Calculated properties

Q: What does DFT-PBEsol give for a (0 1 0) slab of monoclinic MgLa2TiO6 (magnesium lanthanum titanium oxide) (space group P21/c) (8.4 Å thick)?
A: The IP is 5.89 eV.

Task: estimate the revTPSS result for Bi replacing Zn (Bi_Zn) (next to 3 S and 1 Se) in rhombohedral ordered ZnS0.5Se0.5 (space group R3m) (1/14 substitution).
Answer: net magnetic moment of the simulation cell (spin only) 1.008 Bohr magnetons and largest local magnetic moment (spin contribution) 0.356 Bohr magnetons

Q: What does PBE+rVV10L give for Mn3FeRu2As3 (space group Amm2)?
A: The magnetization M is 1.36 μB per atom.

Task: estimate the DFT-PBEsol result for tetragonal strontium titanate.
Answer: bulk modulus 182 GPa
As measured, SrTiO3 (Pm-3m) has a bulk modulus of 179 GPa.